Calculated properties

hydroxylated monoclinic ZrO2(-111), with 4.5 bridging OH per nm², reaction [C4H8O]H* + Hf(NMe2)4 → [C4H8O]Hf(NMe2)3* + HNMe2 (Hf(NMe2)4 = tetrakis(dimethylamido)hafnium) at a full inhibitor layer of butanal (bound by butanal + H* → C4H9O*; 3.0 per nm²), less one molecule per cell,, 1.33 nm² cell, gas at 10 Pa by transition-state theory on ωB97M-V//r2SCAN+rVV10 (remark: not checked against measurements; an unconfirmed saddle; the separated products may be too high; with estimated vibrations) → log10 of the net rate per site in s⁻¹ at 150 °C, for this reaction in the absence of competing ones -5.5, log10 of the net rate per site in s⁻¹ at 250 °C, for this reaction in the absence of competing ones -2.0, log10 of the net rate per site in s⁻¹ at 350 °C, for this reaction in the absence of competing ones -1.1
SiBr(ads) → Br(ads) + Si(ads) on Mo(110) with 14.3 Si atoms per nm² preadsorbed, slab area 1.12 × 10⁻¹⁴ cm² per cell by harmonic transition-state theory on rev-vdW-DF2 (remark: this method missed its lab check on clean surfaces' barriers; the surface itself rearranges; a lower path, on which other bonds change too, may exist) → lg(k_fwd/s⁻¹) at 200 °C 5.6, lg(k_fwd/s⁻¹) at 300 °C 6.8, lg(k_fwd/s⁻¹) at 400 °C 7.7
AlRe2 in I4/mmm, aluminum monovacancy by PBEsol + dilute-defect thermodynamics with r2SCAN vibrations (remark: the same calculation in r2SCAN missed its lab check on diffusion in compounds) → base-10 logarithm of the equilibrium number of defects per lattice site at 400 °C in the stoichiometric compound -21.8, log₁₀ of the thermal-equilibrium defect concentration per lattice site at 400 °C for an 0.2 at.% Al excess -26.8, log₁₀ of the thermal-equilibrium defect concentration per lattice site at 400 °C for an 0.2 at.% Re excess -16.9
bare Cu(111), ordered monolayer of the carboxylic acid C11H5F17O2 (R-COOH → RCOO* + ½ H2, R = 1H,1H,2H,2H-perfluorodecyl), 3.64 molecules per nm², 2 per cell by BEEF-vdW on rev-vdW-DF2 geometries (remark: not checked against measurements) → per-molecule reaction energy ΔEr (from the uncoated surface and gaseous reactant, ΔEr < 0 favorable) -1.27 eV, work function of the bare surface 4.97 eV